First-principles data

With r2SCAN+rVV10//rev-vdW-DF2, we obtain for cyclo-C(CCH)CCHCHCH adsorbed on Rh(211) (remark: the same calculation in rev-vdW-DF2 missed its lab check; the slab's lower magnetic state isn't used) a formation energy relative to CH₄(g) and H₂(g) of 7.05 eV.
Calculations on Mo((CH3)3CN)2(N(CH3)2)2(NH3) adsorbed on Mo/N-terminated β-Mo2N(001) with optB88-vdW//rev-vdW-DF2 (remark: the same calculation in rev-vdW-DF2 missed its lab check; the program warned about an electronic state) yield an energy of formation from Mo(s), CH₄(g), NH₃(g) and H₂(g) of 4.16 eV.
With rev-vdW-DF2, we obtain for CH₂C(C)C on Ru(0001) (remark: this method missed its lab check) a formation energy relative to CH₄(g) and H₂(g) of 4.73 eV.
Calculations on Ti(CH3)2Cp adsorbed on Si-terminated C49-TiSi2(021) (axes a < c < b) with r2SCAN+rVV10//rev-vdW-DF2 (remark: the same calculation in rev-vdW-DF2 missed its lab check) yield an E_form (ref. Ti(s), CH₄(g), H₂(g)) of 5.34 eV.
Calculations on Rh(CH₃CH(CH₂)CH₃)(CO)₂/RhAl(110) (Al/Rh-terminated) with r2SCAN+rVV10//rev-vdW-DF2 (remark: the same calculation in rev-vdW-DF2 missed its lab check) yield an energy of formation from Rh(s), CH₄(g), H₂O(g) and H₂(g) of 5.38 eV.
Calculations on interstitial O in amorphous InGaZnO4 (at a site where it rests at charge 0 as a peroxide ion, with O bonded to In at 2.22 Å, and O bonded to Ga at 1.92 Å, Ga at 2.08 Å, In at 2.39 Å, Fermi level at the conduction band minimum, against ½O2) with HSE06 hybrid DFT (remark: a learned potential made the glass; not checked against measurements, and a related check on crystals missed; a single hole may be bound too weakly; one site in one model; includes a lasting rearrangement of the glass) yield a defect formation energy, q = -1 of 0.27 eV.
Calculations on CCCHO adsorbed on Mo(321) with RPBE//rev-vdW-DF2 (remark: the same calculation in rev-vdW-DF2 missed its lab check) yield a formation energy referenced to gas-phase CH₄, H₂O and H₂ of 3.33 eV.
With r2SCAN meta-GGA, we obtain for a neutral C-site vacancy in ZrC (No. 225) (chemical potentials bounded by the elemental phases or spontaneous vacancy formation, competing compounds not considered) (remark: not checked against measurements) a formation energy under Zr-rich conditions of 0.00 eV and a formation energy under C-rich conditions of 1.14 eV.
With r2SCAN+rVV10//rev-vdW-DF2, we obtain for SiCH₂CHCH₂ adsorbate on IrSi(011) with Si termination, indexed with axes b < a < c (remark: the same calculation in rev-vdW-DF2 missed its lab check) a formation energy referenced to gas-phase CH₄, SiH₄ and H₂ of 1.34 eV.
Calculations on OH adsorbed on Si-terminated tetragonal MoSi2(112) with RPBE//rev-vdW-DF2 (remark: the same calculation in rev-vdW-DF2 missed its lab check) yield a formation energy relative to H₂O(g) and H₂(g) of -1.09 eV.
Calculations on O interstitial in 5:1:3 (In:Ga:Zn) amorphous In-Ga-Zn oxide (where, in charge state 0, a peroxide bond joins an O bound to Zn (2.03 Å) and In (2.18, 2.65 Å) with an O bound to In (2.10, 2.16 Å), E_F at the conduction band bottom, referenced to half the energy of O₂) with r2SCAN meta-GGA (remark: a learned potential made the glass; not checked against measurements, and a related check on crystals missed; a single hole may be bound too weakly; one site in one model) yield a defect formation energy, q = -1 of 0.43 eV.
Calculations on Al(CH3)2Cl2 adsorbed on Al/Co-terminated CoAl(110) with optB88-vdW//rev-vdW-DF2 (remark: the same calculation in rev-vdW-DF2 missed its lab check; a bond is so stretched that an adsorbate may be little more than its pieces; a pose with a barely broken bond is lower; some starts fell apart, so it may be short-lived) yield an energy of formation from Al(s), CH₄(g), HCl(g) and H₂(g) of -3.24 eV.